First-principles data

Calculations on Fe<sub>5</sub>Pd<sub>2</sub>Pt<sub>2</sub> [#12] with r²SCAN yield an electronic density of states near the Fermi level (within about 0.2 eV) of 0.704 states/eV per atom, a spin polarization near the Fermi level of -66.62 % and a largest local spin magnetic moment μ<sub>spin</sub> of 3.251 μB.
Calculations on Sn<sub>3</sub>MgC<sub>4</sub>N<sub>8</sub> [#166] with GGA-PBEsol yield a formation energy from the elements of 0.00 eV/atom.